First-principles data

Formula; Symmetry; System; Functional; Remark; Result
AgAlSiTe2Se2; C2; -; hybrid DFT (HSE06); -; ΔHf -0.48 eV/atom
Y2AgSn; P4/mmm; Pt substituting for Ag, 25% Pt; DFT-PBEsol; -; density of states N(E) averaged over approximately EF ± 0.4 eV 0.724 states/eV per atom
F₅MgNi; C2/c; neutral oxygen interstitial, 28-atom supercell, referenced to the pure elements; hybrid DFT (HSE06); "not the ground state; doubtful: it includes the strain energy of another functional's geometry"; ΔEf 2.63 eV
BaIn₃Sr₂; -; (101) surface slab, ≈8-Å-thick layer, film plane {310} in the underlying cubic frame; DFT-PBEsol; -; "a-axis length 4.052 angstrom; unit cell dimension b 12.88 angstrom; nearest-neighbor distance averaged over all atoms 3.348 angstrom; geometric thickness (center to center of the outermost atoms) 6.056 angstrom"
Br₂ClIn; C2; two-dimensional (2D) nanosheet, 2L; DFT (LDA); -; theoretical E_gap 2.82 eV
NiZn₆; Cmcm; neutral zinc vacancy (next to 2 Ni and 7 Zn), supercell size: 28 atoms; GAM; -; density of states N(E) averaged over approximately EF ± 0.4 eV 0.314 states/eV per atom
AsGa₂InN₂; P3m1; neutral gallium vacancy (next to 4 N), 48-atom supercell, referenced to the pure elements; DFT (r2SCAN); doubtful; ΔEf 3.63 eV
NbNi2Zn3; P4/mmm; (101) surface, 10.9 Å film; hybrid DFT (HSE06); -; WF 4.36 eV
In₃RuY; Pm3̄m; cobalt-on-ruthenium substitution, 1 in every 6 substituted; r2SCAN+rVV10; doubtful: it includes the strain energy of another functional's geometry; substitutional energy 0.93 eV
Al₂BaTe₄; P4/nbm; (100) face, 8.4-Å-thick slab; DFT (r2SCAN); -; CBM depth below vacuum 3.29 eV
ScHfGe4; Amm2; (010) surface, 5.7 Å film; r2SCAN+SOC; doubtful: it includes the strain energy of another functional's geometry; surface energy σ 1.72 J m-2
TaZn₃; P6₃/mmc; -; DFT-PBEsol; -; cell volume per atom 14.5 A^3/atom
PtAg2Cu3; Pmmm; (110) surface, 6.6 Å film; DFT-PBEsol; -; surface energy σ 1.31 J m-2
Ag₆Cu; R3̄; (112̄0) face, 3.7-Å-thick slab; DFT (r2SCAN); -; "nearest-neighbor distance averaged over all atoms 2.727 angstrom; film thickness t from the outermost nuclear positions 2.946 angstrom; minimum atomic pair distance r_min 2.718 angstrom"
MoS₃SeW; Cm; two-dimensional (2D) nanosheet, 3L; rVV10; doubtful; valence band maximum below the vacuum level 5.78 eV
TaW3Mo3N7; Cm; Cr substituting for Mo (site 1 of 3), 1 in 9; MACE-MPA-0 (machine-learned potential); -; substitutional energy -0.14 eV
Pb6Te3Se2S; Pmm2; -; HISS; doubtful: the cell and its end members may not have kept one structure; Pb₂TeSe–Pb₂TeS mixing energy (Pmmm endmembers as reference) 2.125 meV per atom
BiGeNaTe₃; P3m1; neutral bismuth vacancy, supercell size: 24 atoms; TPSSh; -; "theoretical largest spacing between adjacent energy levels near the Fermi level 0.979 eV; theoretical HOMO-LUMO energy gap ΔEHL 0.000 eV; highest spin moment of any atom 0.139 μB"
ordered HgSe₀.₂Te₀.₈; Cm; (010) face, 4.6-Å-thick slab; DFT (r2SCAN); -; valence band maximum below the vacuum level 5.26 eV
ordered Hg₀.₅Zn₀.₅S; -; (110) surface slab, ≈8-Å-thick layer, indices in the ordered crystal's lattice basis; DFT-PBEsol; -; valence band maximum below the vacuum level 5.85 eV
Cu₂Ga₂HfNi₂Ti; P4̄m2; neutral titanium vacancy, supercell size: 32 atoms; r2SCAN+SOC; -; density of states N(E) averaged over approximately EF ± 0.4 eV 0.466 states/eV per atom
Fe₄Mn; Fmmm; -; HISS; -; theoretical E_gap 0.00 eV
D019 InTi₃; -; calcium-on-indium substitution, 1 in every 6 substituted; HSE03; -; density of states N(E) averaged over approximately EF ± 0.4 eV 0.861 states/eV per atom
ordered VSe₁.₇₅S₀.₂₅; P3m1; -; rVV10; -; "density ρ 5.323 g cm⁻³; nearest-neighbor distance averaged over all atoms 2.440 angstrom; a-axis length 6.862 angstrom; lattice parameter c 6.034 angstrom; avg. distance from Se to its 3 NNs 2.533 angstrom; avg. distance from S to its 3 NNs 2.346 angstrom"